Simulation summary

r²SCAN predicts that rhombohedral ZrAu<sub>4</sub>Ga<sub>2</sub> in R-3m has a width of hyperbolic range of 0.00 eV and a mean interband ε2 from 800 to 2500 nm of 43.

r²SCAN predicts that orthorhombic MnAl in Pmma has a width of hyperbolic range of 0.00 eV and a mean interband ε2 from 800 to 2500 nm of 38.